| Compound | Symmetry | Theory | Atomic volume [Å³ per atom] |
|---|---|---|---|
| zincblende hafnium(IV) carbide | - | LDA | 15.3 |
| CuAg₂NaI₄ | P4̄2m | r2SCAN | 35.0 |